Simulation summary

| crystal | symmetry | case | theory | remark | result |
|---|---|---|---|---|---|
| MgBeMn2Te4 | R3m | - | HSE12s | not the ground state | direction-averaged hole mass mh (harmonic mean) 0.367 m_e; largest atomic spin magnetic moment 4.740 μ_B |
| tetragonal Co4Cu5 | No. 139 | - | SevenNet-0 (machine-learned potential) | - | ΔEf 0.1 eV/atom |
| monoclinic TiFeSe2F2 | No. 6 | - | HSE06 | doubtful: it includes the strain energy of another functional's geometry | ΔEf -1.8 eV/atom |
| cubic TiFe4Ir | No. 216 | magnetic configuration: parallel | r2SCAN | - | net spin moment 1.7 μ_B/atom |